First-principles data

Task: estimate the r²SCAN result for a Co dopant on a Li site in LiCaGaN2 [#14] (12.5% Co substitution).
Answer: M_tot per cell 2 Bohr magnetons and largest single-site spin moment (m_max) 1.783 Bohr magnetons

Q: What does GGA-PBEsol give for a Bi dopant on a Te site (site 1 of 2) in Li2In2STe3 [#5] (1 in every 12 substituted)?
A: The M_tot per cell is 1 Bohr magnetons and the largest single-site spin moment (m_max) is 0.325 Bohr magnetons.

Q: What does PBEsol+SOC give for a Ta dopant on an Ag site in tetragonal silver indium sulfide (1 in every 10 substituted) (remark: doubtful: the moment doesn't fit the electron count, so bands are partly filled on this k-mesh)?
A: The M_tot per cell is 1.257 Bohr magnetons, the largest single-site spin moment (m_max) is 0.578 Bohr magnetons and the max. abs. orbital moment on a single atom is 0.131 Bohr magnetons.

Q: What does GGA-PBEsol give for a Re dopant on a Cd site in ilmenite cadmium metastannate (1 in every 8 substituted) (remark: doubtful: the moment doesn't fit the electron count, so bands are partly filled on this k-mesh)?
A: The M_tot per cell is 2.568 Bohr magnetons and the largest single-site spin moment (m_max) is 1.494 Bohr magnetons.

Q: What does GGA-PBEsol give for a Ru dopant on an Ag site in silver aluminum sulfide (AgAlS2) [#156] (1 in every 9 substituted)?
A: The M_tot per cell is 3 Bohr magnetons and the largest single-site spin moment (m_max) is 1.648 Bohr magnetons.

Q: What does r2SCAN+rVV10 give for a Cr dopant on a Ca site (10-fold site) in Ca3SiO [#74] (16.7% Cr substitution)?
A: The M_tot per cell is 4.016 Bohr magnetons and the largest single-site spin moment (m_max) is 3.798 Bohr magnetons.

Q: What does BLYP+U give for Ni substituting for Ag in AgInSe2 [R-3m] (1 in 7) (remark: doubtful: the moment doesn't fit the electron count, so bands are partly filled on this k-mesh)?
A: The M_tot per cell is 2.007 Bohr magnetons and the largest single-site spin moment (m_max) is 1.574 Bohr magnetons.

Q: What does GGA-PBEsol give for a Sc dopant on a Ti site in Ca4TiN4 [#2] (1 in every 4 substituted) (remark: doubtful: the moment doesn't fit the electron count, so bands are partly filled on this k-mesh)?
A: The M_tot per cell is 0.767 Bohr magnetons and the largest single-site spin moment (m_max) is 0.111 Bohr magnetons.

Q: What does HSE give for a neutral H interstitial in Ca6ZrSe8 [Fm-3m] (30-atom cell) (remark: doubtful)?
A: The M_tot per cell is 0.500 Bohr magnetons and the largest single-site spin moment (m_max) is 0.109 Bohr magnetons.

Q: What does r²SCAN give for a Zr dopant on a La site in LiLa2FeO6 [#148] (1 in every 8 substituted) (remark: not the ground state)?
A: The M_tot per cell is 11 Bohr magnetons and the largest single-site spin moment (m_max) is 2.391 Bohr magnetons.

Task: estimate the r2SCAN+D3(BJ) result for a neutral Mg-site vacancy in MgCd2HgTe4 [#156] (supercell size: 32 atoms) (remark: doubtful).
Answer: M_tot per cell 0.459 Bohr magnetons and largest single-site spin moment (m_max) 0.063 Bohr magnetons

Task: estimate the SOGGA result for a vanadium dopant on a Sn site in K2NiF4-type barium orthostannate (1 in every 5 substituted).
Answer: M_tot per cell 0.999 Bohr magnetons and largest single-site spin moment (m_max) 0.926 Bohr magnetons